DFT results

Within r2SCAN meta-GGA, TlCo3S5 (C2/m) is found to have a magnetic moment of 0.0 μB per atom.

Within r2SCAN meta-GGA, a (112) slab of VNi12CuZn2 (P4/mmm) is found to have an E_vac − EF of 4.6 eV.

The (001) surface of Mg2GeTe4 (I-4) was studied in r²SCAN+rVV10, where its specific surface energy equals 0.5 J/m2.

Within HSE06+D3, Ru5Os3PdPt (R-3m) is found to have a ρ of 17.16 g/cm^3 and a formation energy with respect to competing phases of 10 meV/atom.